Simulation summary

DD-PBE0 on HSE06 geometries run on wurtzite ZnO in P6_3mc, hexagonal, Ag_{Zn}–Ga_{Zn}, charge +1, spin 1/2, about C1 symmetry, nucleus: Ag with 4 O at 2.08 to 2.43 Å, part of the defect and with the most spin (remark: transition-metal guests' couplings missed their lab check; the orbital term is left out, and may be large) finished: a_iso(¹⁰⁷Ag) = 76.8 MHz, anisotropic ¹⁰⁷Ag hyperfine constant b (A∥ = a + 2b) = 27.7 MHz